Computed values

With transition-state theory on ωB97M-V//r2SCAN+rVV10 with a CCSD(T) cluster correction, we obtain for the reaction SiHCl3(g) + H* → SiHCl2* + HCl(g) (exchange with a surface group; the two bonds swap partners) at a surface Si atom on H-terminated Si(001)-(2×1) (surface cell area 2.36 nm²) (remark: not checked against measurements) a log10(rate/s⁻¹) per free site from the gas at 1 Torr, 400 °C of -11.8, a log10(rate/s⁻¹) per free site from the gas at 1 Torr, 600 °C of -8.5, a log10(rate/s⁻¹) per free site from the gas at 1 Torr, 800 °C of -6.4, a log10(rate/s⁻¹) per free site from the gas at 1 Torr, 1000 °C of -5.0, a log10 of the rate constant in s⁻¹ from the adsorbed state at 400 °C of -3.2 and a log10 of the rate constant in s⁻¹ from the adsorbed state at 600 °C of 0.5.